Calculated properties

m-HfO<sub>2</sub>, Nb<sub>Hf</sub>-H<sub>i</sub>, defect charge +1, electron spin 1/2, point symmetry ~C1 by PBEsol on HSE06 geometries -> total net spin on hydrogen atoms 0.02 electrons, total net spin on hafnium atoms 0.07 electrons, total net spin on niobium atoms 0.69 electrons, total net spin on oxygen atoms 0.23 electrons